{"compound": "tetragonal LaNaOS", "space_group": "P4/nmm, no. 129", "method": "r²SCAN", "remark": "without LO-TO splitting", "ω_max(Γ) [cm-1]": 483}